| compound | symmetry | theory | remark | result |
|---|---|---|---|---|
| Al<sub>3</sub>As<sub>2</sub>Sb | P3m1, #156 | DFT-PBEsol | - | elastic constant C13 34.74 GPa; elastic constant C33 127.0 GPa; elastic constant C44 30.59 GPa; Poisson's ratio (Hill average) 0.271; Vickers hardness (empirical estimate) 5.274 GPa; longitudinal speed of sound in a polycrystal 5.327 km/s |
| Al<sub>3</sub>PAs<sub>2</sub> | I-4m2, #119 | DFT (LDA) | - | elastic constant C13 58.52 GPa; elastic constant C33 118.9 GPa; elastic constant C44 57.92 GPa; Poisson's ratio (Hill average) 0.261; Vickers hardness (empirical estimate) 6.787 GPa; longitudinal speed of sound in a polycrystal 6.424 km/s |
| BAlSb<sub>2</sub> | P-4m2, #115 | DFT-PBE | doubtful | elastic constant C13 43.32 GPa; elastic constant C33 124.9 GPa; elastic constant C44 49.48 GPa |
| ordered AlAs<sub>0.25</sub>Sb<sub>0.75</sub> | P-4m2, #115 | DFT-PBE | - | elastic constant C13 38.62 GPa; elastic constant C33 80.95 GPa; elastic constant C44 38.75 GPa |